{"formula": "interstitial hydrogen in an m-HfO2(010) stack contacted on both sides by TiN(001) electrodes", "case": "at a distance of 7.8 Å from the surface atomic plane of the electrode at interface 1, within monoclinic HfO2, areal concentration 9.4×10¹³ cm⁻²", "xc": "DFT-r2SCAN", "remark": "one site in one model", "defect charge state in electronic equilibrium with the electrode [e]": -1, "number of electrons the electrode gains from the defect, from Bader analysis": -0.42, "atoms-in-molecules (AIM) net charge on the hydrogen atom [e]": -0.56, "H–Hf bond length, the shortest bond of the H atom [Å]": 1.93}